DFT results

When a surface Ti atom (bonded to 10 Si; 2.2 Å below the surface's top heavy atom; one of 4 alike) of bare C54-TiSi2(001) is calculated with RPBE ΔSCF on r2SCAN+rVV10 geometries (remark: its lab check passed, but had no case like this; the thin slab distorts; the surface is metastable, as it has a lower form; its calibration, in a metal, may not carry over), the Ti 2p3/2 BE (vs. EF, one-point calibration to experiment) is 453.40 eV.